First-principles data

r2SCAN+rVV10 run on Ac2InTe in Cmcm finished: mass per unit volume = 7.84 g/cm³, decomposition energy ΔEd (compound minus competing phases) = 3 meV per atom, cohesion energy = 4.39 eV per atom, Fermi-level density of states = 0.34 per eV per atom
r²SCAN run on Ga2TeS2 in I41md finished: mass per unit volume = 4.22 g/cm³, decomposition energy ΔEd (compound minus competing phases) = -22 meV per atom, cohesion energy = 3.47 eV per atom
r²SCAN run on CuHg2GaS4 in Pmn2_1 finished: mass per unit volume = 6.24 g/cm³, decomposition energy ΔEd (compound minus competing phases) = 28 meV per atom, cohesion energy = 2.87 eV per atom
r²SCAN run on LaNi in Cmcm, without spin polarization finished: mass per unit volume = 7.22 g/cm³, cohesion energy = 4.56 eV per atom, Fermi-level density of states = 0.787 per eV per atom
PBEsol run on Zr4GaN2 in P6_3/mmc finished: mass per unit volume = 6.91 g/cm³, decomposition energy ΔEd (compound minus competing phases) = 90 meV per atom, Fermi-level density of states = 0.64 per eV per atom
r²SCAN run on SnO2 in P-3m1 finished: mass per unit volume = 5.97 g/cm³, decomposition energy ΔEd (compound minus competing phases) = 226 meV per atom, cohesion energy = 4.62 eV per atom [expt.: SnO2 (P42/mnm): cohesive energy = 4.76 eV per atom (heats of formation); SnO2 (tetragonal, P42/mnm): density = 7 g/cm³]
r²SCAN run on Nd3CuGe3 in C2/m finished: mass per unit volume = 7.38 g/cm³, decomposition energy ΔEd (compound minus competing phases) = 41 meV per atom, Fermi-level density of states = 0.29 per eV per atom
r²SCAN run on Sr3CdO in Pm-3m, without spin polarization finished: mass per unit volume = 4.57 g/cm³, cohesion energy = 3.15 eV per atom, Fermi-level density of states = 0.858 per eV per atom
PBE0 run on Mg7ReO6(O2)5 in P1 finished: mass per unit volume = 4.30 g/cm³, decomposition energy ΔEd (compound minus competing phases) = 376 meV per atom
r²SCAN run on Fe5Pt3 in Cmmm finished: mass per unit volume = 13.22 g/cm³, decomposition energy ΔEd (compound minus competing phases) = 32 meV per atom, cohesion energy = 5.29 eV per atom, Fermi-level density of states = 0.55 per eV per atom
r²SCAN run on HfZr3O8 in P-1 finished: mass per unit volume = 6.84 g/cm³, decomposition energy ΔEd (compound minus competing phases) = 0 meV per atom, cohesion energy = 7.60 eV per atom
r²SCAN run on Fe14AlGe in Cmmm finished: mass per unit volume = 7.66 g/cm³, decomposition energy ΔEd (compound minus competing phases) = 30 meV per atom, cohesion energy = 4.60 eV per atom, Fermi-level density of states = 0.53 per eV per atom
r2SCAN+rVV10 run on Sr3Al2O6 in R-3 finished: mass per unit volume = 4.09 g/cm³, decomposition energy ΔEd (compound minus competing phases) = 34 meV per atom, cohesion energy = 5.99 eV per atom
r2SCAN+rVV10 run on Ag2ZnSnSe2S2 in P1 finished: mass per unit volume = 5.34 g/cm³, decomposition energy ΔEd (compound minus competing phases) = 23 meV per atom, cohesion energy = 3.31 eV per atom
r²SCAN run on Hf4FeSn2 in I4/mcm finished: mass per unit volume = 10.88 g/cm³, decomposition energy ΔEd (compound minus competing phases) = 141 meV per atom, cohesion energy = 5.48 eV per atom, Fermi-level density of states = 0.50 per eV per atom
r²SCAN run on CrPd6Te2 in I-4m2 finished: mass per unit volume = 9.12 g/cm³, decomposition energy ΔEd (compound minus competing phases) = 75 meV per atom, cohesion energy = 3.84 eV per atom, Fermi-level density of states = 0.81 per eV per atom